At the LDA level, TaWS4 (space group P-6m2) shows a minimum optical phonon frequency ω_min at the Γ point (imaginary modes negative) of 31.62 1/cm.

According to LDA, Zn4SeTe3 (space group Pm) has a minimum optical phonon frequency ω_min at the Γ point (imaginary modes negative) of 36.86 1/cm.

At the PBE level, RuAl2 (space group I4/mmm) shows a minimum optical phonon frequency ω_min at the Γ point (imaginary modes negative) of 244.8 1/cm.

According to PET-OMat-S+D3(BJ) (machine-learned potential), BeGa2O4 (space group P21/m) (+2.4% biaxial strain in the (001) plane) has a minimum optical phonon frequency ω_min at the Γ point (imaginary modes negative) of 77.70 1/cm.

According to CHGNet 0.3.0 (machine-learned potential), RhPt2 (space group P-3m1) (+0.75% biaxial strain in the (0001) plane) has a minimum optical phonon frequency ω_min at the Γ point (imaginary modes negative) of 43.92 1/cm.

According to r2SCAN, naquite (FeSi) (+1.6% biaxial strain in the (001) plane, other dimensions held) has a minimum optical phonon frequency ω_min at the Γ point (imaginary modes negative) of 220.6 1/cm.

According to r2SCAN+rVV10, InS (space group R3m) (on the lattice of InSe) has a minimum optical phonon frequency ω_min at the Γ point (imaginary modes negative) of 45.79 1/cm.

According to EAM (force field), AgMo7 (space group Im-3m) has a minimum optical phonon frequency ω_min at the Γ point (imaginary modes negative) of 130.4 1/cm.

According to MACE-MPA-0 (machine-learned potential), NiCu2 (space group Fm-3m) (on the lattice of NiPt2) has a minimum optical phonon frequency ω_min at the Γ point (imaginary modes negative) of 115.5 1/cm.

At the PBE level, InSbNAs (space group P3m1) shows a minimum optical phonon frequency ω_min at the Γ point (imaginary modes negative) of 66.20 1/cm.

According to PBE, NaLuBiI (space group P4/mmm) (remark: doubtful) has a minimum optical phonon frequency ω_min at the Γ point (imaginary modes negative) of 26.92 1/cm.

According to PBE, Mg2Au3Zn (space group R-3m) has a minimum optical phonon frequency ω_min at the Γ point (imaginary modes negative) of -53.18 1/cm.

At the PBEsol level, wurtzite CuCl (space group P63mc) (-1.5% biaxial strain in the (0001) plane) shows a minimum optical phonon frequency ω_min at the Γ point (imaginary modes negative) of 40.15 1/cm.

At the EAM (force field) level, Fe4CoPt5 (space group P4/mmm) shows a minimum optical phonon frequency ω_min at the Γ point (imaginary modes negative) of 41.04 1/cm.

At the PET-MAD-S 1.6 (machine-learned potential) level, InGa3As2Sb2 (space group P3m1) (+2.4% biaxial strain in the (0001) plane, other dimensions held) shows a minimum optical phonon frequency ω_min at the Γ point (imaginary modes negative) of 35.46 1/cm.

At the PET-OMat-S (machine-learned potential) level, PdNi6Cu2Sn3 (space group P-3m1) shows a minimum optical phonon frequency ω_min at the Γ point (imaginary modes negative) of 45.97 1/cm.

According to MACE-MPA-0 (machine-learned potential), Ag2HgO2 (space group I4/mmm) has a minimum optical phonon frequency ω_min at the Γ point (imaginary modes negative) of 40.19 1/cm.

At the r2SCAN level, NiAs-type TiAs (space group P63/mmc) (+1.6% biaxial strain in the (0001) plane, other dimensions held) shows a minimum optical phonon frequency ω_min at the Γ point (imaginary modes negative) of 183.3 1/cm.

According to SevenNet-0 (machine-learned potential), GaAl2BBi4 (space group P3m1) has a minimum optical phonon frequency ω_min at the Γ point (imaginary modes negative) of -26.52 1/cm.

According to LDA, KNa2PS4 (space group I-42m) has a minimum optical phonon frequency ω_min at the Γ point (imaginary modes negative) of 61.35 1/cm.

According to LDA, a 2D form of BN has a minimum optical phonon frequency ω_min at the Γ point (imaginary modes negative) of 819.9 1/cm.

According to SevenNet-l3i5 (machine-learned potential), Al4P2AsSb (space group Pmm2) (+2% uniaxial strain along [010]) has a minimum optical phonon frequency ω_min at the Γ point (imaginary modes negative) of 77.45 1/cm.

At the PET-OMAD-S (machine-learned potential) level, WMo3 (space group Cmmm) shows a minimum optical phonon frequency ω_min at the Γ point (imaginary modes negative) of 102.5 1/cm.

According to PET-OMat-S (machine-learned potential), a 2D form of HfPtS4 has a minimum optical phonon frequency ω_min at the Γ point (imaginary modes negative) of -55.43 1/cm.